monoclinic HfO2 (P21/c), P on O's site, threefold O site, charge -1, P relaxed off the site, no free-carrier scattering, 1e20 defects/cm³, averaged over directions
functional: PBEsol (partly with r2SCAN force constants) + T-matrix and Boltzmann transport
remark: the same calculation in r2SCAN missed its lab check on dopants that give free carriers; the host's anharmonic force constants fit less well than usual
lattice thermal conductivity at 300 K (with only the defect's mass change): 13.0 W/(m K)

InSb (space group F-43m) doped with 9.0×10²⁰ cm⁻³ Mg occupying 6.25% of the In sublattice, neutral dopants in a periodic supercell, lattice constants fixed at the undoped r2SCAN+rVV10 values, without SOC
functional: HSE06 on r2SCAN geometries
remark: not checked against measurements
number of free holes per dopant: 1
calculated band gap of the undoped host: 0.315 eV

a single Mn adatom on Pt(111) under 1.5% of biaxial tension
functional: transition-state theory on PBEsol
remark: not checked against measurements
rate per path of hopping in the easiest direction (25 °C): 5.9e+09 s⁻¹
rate per path of hopping in the easiest direction (100 °C): 2e+10 s⁻¹
rate per path of hopping in the easiest direction (250 °C): 8.2e+10 s⁻¹

GaP, Pt(Ga), lowest-energy configuration for each charge state
functional: HSE06
remark: the spin is unsure; not checked against measurements
relaxation volume (charge +1, Fermi level at the valence band top): -1.8 Å³
relaxation volume (charge +1, Fermi level at the conduction band bottom): -5.1 Å³
slope of the formation energy with tensile biaxial strain in the (001) plane (charge +1, Fermi level at the valence band top, minimum over orientations): -54 meV/%
slope of the formation energy with tensile biaxial strain in the (001) plane (charge +1, Fermi level at the valence band top, maximum over orientations): 142 meV/%
slope of the formation energy with tensile strain under uniaxial stress along [110] (charge +1, Fermi level at the valence band top, minimum over orientations): -26 meV/%
slope of the formation energy with tensile strain under uniaxial stress along [110] (charge +1, Fermi level at the valence band top, maximum over orientations): 70 meV/%